DFT results

HSE06 at r2SCAN's lattice predicts that the C_N–B_Si pair in beta-Si3N4 (P63/m) (charge state +1, C1 symmetry) has a ⟨d(B–N)⟩ over 3 N neighbors of the defect B of 1.488 Å and a length of the defect's C-N bond of 1.539 Å.